Computed values

HSE06 hybrid DFT predicts that KZn2I5 in C2, monoclinic has an average of the 14 shortest interatomic distances from the K site of 4.455 Å.